Calculated properties

With r2SCAN+D4, we obtain for the (10-10) surface of ZnAl2 (space group P-3m1) (14.5 Å film) a near-Fermi-level density of states (DOS, window half-width ≈ 0.2 eV) of 0.305 states/eV per atom.

Calculations on a Cu atom occupying a Mg lattice site (site 2 of 2) in tetragonal Mg3CdO4 (space group P-4m2, no. 115) (1 in 12) with DFT-PBEsol yield an energy of substitution of 4.9 eV.

With DFT-PBE, we obtain for a (0 1 0)-oriented monoclinic AlGaLi2O4 surface (space group C2/m, no. 12) (5.8 Å film) a mean NN distance of 1.866 angstrom, an extent of the slab's atomic coordinates along the surface normal of 4.803 angstrom and a shortest interatomic distance of 1.760 angstrom.

Calculations on tetragonal PbMg3O4 (space group I4mm, no. 107) with DFT (LDA) yield a max. Γ phonon freq. (computed cell) of 604.7 cm-1.